Computed values

formula; space group; method; result
ZnAl2Te4; I-4; OFR2; "calculated width of the largest electronic gap close to EF 1.895 eV; calculated HOMO-LUMO gap 1.895 eV"
In5P3Sb2; C2; DFT-PBEsol; ΔEf -0.13 eV per atom